Computed values

Sc2RuZn3 (R-3m), (10-11) surface | r2SCAN (remark: on the second side of (10−11), with the saddle 0.87 eV below the gas) | r2SCAN activation energy for N2 dissociation from the gas phase 0.00 eV
orthorhombic Nb5Ru (010) surface (Cmmm, No. 65) | r2SCAN (remark: on the Nb side of (010), with the saddle 1.62 eV below the gas) | r2SCAN activation energy for N2 dissociation from the gas phase 0.00 eV
SrPtIn4 (Cmcm), (112) surface | r2SCAN (remark: on (112), next to In and Sr) | r2SCAN activation energy for N2 dissociation from the gas phase 2.70 eV
orthorhombic PrGeBi (010) surface (Cmcm, No. 63) | r2SCAN (remark: on the Pr side of (010), next to Ge and Pr) | r2SCAN activation energy for N2 dissociation from the gas phase 1.29 eV | N2 dissociated-state energy with the fragments next to each other (r2SCAN meta-GGA) -0.52 eV
Na2MnAs2 (Ibam), (010) surface | r2SCAN (remark: on (010), next to As, Mn and Na) | r2SCAN activation energy for N2 dissociation from the gas phase 2.90 eV | energy barrier for N2 dissociation from the molecularly adsorbed state (r²SCAN) 3.04 eV | r2SCAN TS energy for N2 dissociation relative to the gas-phase molecule and clean surface 2.902 eV | N2 dissociated-state energy with the fragments next to each other (r2SCAN meta-GGA) 1.24 eV
CrB-type NiB (100) surface | r2SCAN (remark: on (100), next to B and Ni) | r2SCAN activation energy for N2 dissociation from the gas phase 1.02 eV | energy barrier for N2 dissociation from the molecularly adsorbed state (r²SCAN) 0.61 eV | N2 dissociated-state energy with the fragments next to each other (r2SCAN meta-GGA) -1.24 eV
Ti4Ge3Si (P21/m), (014) surface | r2SCAN (remark: on (014), next to Si and Ti) | r2SCAN activation energy for N2 dissociation from the gas phase 0.59 eV
tetragonal Mn2ZnGa (111) surface (P4/mmm, No. 123) | r2SCAN (remark: on (111), next to Ga, Mn and Zn) | r2SCAN activation energy for N2 dissociation from the gas phase 1.89 eV | r2SCAN TS energy for N2 dissociation relative to the gas-phase molecule and clean surface 1.892 eV
cubic Pr3InO (100) surface (Pm-3m, No. 221) | r2SCAN (remark: on the Pr2O side of (100), with the saddle 1.01 eV below the gas) | r2SCAN activation energy for N2 dissociation from the gas phase 0.00 eV
tetragonal Y3Si2 (001) surface (P4/mbm, No. 127) | r2SCAN (remark: on the Y side of (001), with the saddle 2.40 eV below the gas) | r2SCAN activation energy for N2 dissociation from the gas phase 0.00 eV
Co7Pt (P-6m2), (0001) surface | r2SCAN (remark: on the Co side of (0001), next to Co) | r2SCAN activation energy for N2 dissociation from the gas phase 1.33 eV | energy barrier for N2 dissociation from the molecularly adsorbed state (r²SCAN) 1.81 eV | r2SCAN TS energy for N2 dissociation relative to the gas-phase molecule and clean surface 1.327 eV | N2 dissociated-state energy with the fragments next to each other (r2SCAN meta-GGA) 1.03 eV
orthorhombic Sr2ZnAl (001) surface (Amm2, No. 38) | r2SCAN (remark: on the first side of (001), with the saddle 0.51 eV below the gas) | r2SCAN activation energy for N2 dissociation from the gas phase 0.00 eV
orthorhombic La3ZnO (101) surface (Imma, No. 74) | r2SCAN (remark: on the LaZn side of (101)) | r2SCAN activation energy for N2 dissociation from the gas phase 0.00 eV
orthorhombic Th2CoC (010) surface (Cmcm, No. 63) | r2SCAN (remark: on the Th side of (010)) | r2SCAN activation energy for N2 dissociation from the gas phase 0.00 eV
cubic Nb6PdGa (100) surface (Pm-3, No. 200) | r2SCAN (remark: on the Nb side of (100), with the saddle 1.89 eV below the gas) | r2SCAN activation energy for N2 dissociation from the gas phase 0.00 eV
cubic Zr4BN3 (100) surface (Pm-3m, No. 221) | r2SCAN (remark: on the Zr2BN side of (100), next to B and Zr) | r2SCAN activation energy for N2 dissociation from the gas phase 0.96 eV | N2 dissociated-state energy with the fragments next to each other (r2SCAN meta-GGA) -2.82 eV